Computed values

GAM predicts that a (11-20) slab of Rh3Co4 (space group R-3m) (t_film = 5.2 Å) has a density of states within about 0.2 eV of the Fermi level of 1.159 states/eV per atom, a spin polarisation near the Fermi level of -72.74 % and a largest spin moment on one atom of 2.092 μB.

PET-OMat-S (machine-learned potential) predicts that neutral antisite Na on the Al sublattice (NaAl) in Na2H4AlO4Cl (space group P4/nmm) (48-atom cell, chemical potentials of the pure elements) has a defect formation energy of 8.60 eV.

BEEF-vdW gives a neutral B interstitial in Ag5Pb2O6 (space group P-31m) (26-atom cell, from the pure elements) (remark: doubtful: it includes the strain energy of another functional's geometry) a defect formation energy of -2.71 eV.

DFT-PBEsol gives W2AlInO8 (space group C2/c) a volume of 11.1 Å³/atom.

r²SCAN+D3(BJ) predicts that a sheet of CaFAt (space group P4/nmm) (2 layers thick) has an electron affinity of 2.16 eV.

DFT (LDA) predicts that a (010) slab of Cu2HgGeSSe3 (space group Cm) (t_film = 12.1 Å) has an ionization energy of 5.43 eV.

PET-OMAD-S (machine-learned potential) predicts that a neutral vacant Zr site (VZr) in HfZr4TiSi4 (space group P4/m) (30-atom cell, chemical potentials of the pure elements) has a defect formation energy of 4.18 eV.

MACE-MPA-0 (machine-learned potential) gives Nb6CuAs2 (space group P-62m) a highest zone-centre vibration of the computed cell of 212.0 cm⁻¹.